Computed values

(10-10)-oriented MnPdTe2 surface (space group P-3m1, no. 164), 14.3 Å film by LDA → N(E) within ~0.2 eV of EF 0.606 states/eV per atom, spin polarization P close to the Fermi level -1.67 %, largest single-site spin moment (m_max) 3.581 Bohr magnetons
Ra, (110) film, about 11 Å thick, with Ba for the outermost Ra by r2SCAN → N(E) within ~0.2 eV of EF 1.042 states/eV per atom
TiMo3Te8 (space group Pm), sheet, 2 layers by PBE+D3(BJ) → N(E) within ~0.2 eV of EF 0.413 states/eV per atom
(110)-oriented Hf3CN2 surface (space group I4/mmm, no. 139), 4.6 Å film by rev-vdW-DF2 → N(E) within ~0.2 eV of EF 0.455 states/eV per atom
Ni3In2Bi2 (space group C2/m), (001) surface, 5.1 Å film by PBEsol → N(E) within ~0.2 eV of EF 0.782 states/eV per atom
(110)-oriented W6C5 surface (space group C2/m, no. 12), 4.4 Å film by PBE → N(E) within ~0.2 eV of EF 0.531 states/eV per atom
(110)-oriented LuTiN2 surface (space group P4/mmm, no. 123), 6.7 Å film by PBEsol (remark: doubtful) → N(E) within ~0.2 eV of EF 0.201 states/eV per atom
TaGe2, (0001) film, about 9 Å thick by r2SCAN → N(E) within ~0.2 eV of EF 0.627 states/eV per atom
Ni3Fe, (111) thin film, about 10 Å thick, with Co for the outermost Ni by LDA (VWN) → N(E) within ~0.2 eV of EF 1.044 states/eV per atom, largest single-site spin moment (m_max) 2.834 Bohr magnetons
(010)-oriented FeNi3B4 surface (space group Amm2, no. 38), 5.7 Å film by PBE → N(E) within ~0.2 eV of EF 0.491 states/eV per atom, spin polarization P close to the Fermi level -4.07 %, largest single-site spin moment (m_max) 1.745 Bohr magnetons
(001)-oriented RuCoSi2 surface (space group P2_1, no. 4), 13.7 Å film by PBEsol → N(E) within ~0.2 eV of EF 0.519 states/eV per atom, spin polarization P close to the Fermi level -6.29 %, largest single-site spin moment (m_max) 0.534 Bohr magnetons
CoCu3Al2 (space group R-3m), (11-20) surface, 3.9 Å film by PBEsol → N(E) within ~0.2 eV of EF 0.847 states/eV per atom, largest single-site spin moment (m_max) 1.151 Bohr magnetons